First-principles data

DFT (r2SCAN) predicts that an orthorhombic HfSb(041) slab in Cmcm has a surface formation energy of 1.08 J m-2.
hybrid DFT (HSE06) predicts that orthorhombic Ti$_{3}$O$_{3}$N$_{2}$ in Cmcm has a calculated minimum direct energy gap of 2.85 eV.
hybrid DFT (HSE06) gives orthorhombic LuAlO$_{3}$ in Pnma a HSE06 BTE lattice thermal conductivity κ$_{L}$ in the best-conducting direction at 300 K of 11.00 W m⁻¹ K⁻¹.
DFT (r2SCAN) gives the (10-13) surface of Y3Sb2Te in P-3m1 a surface formation energy of 0.65 J m-2.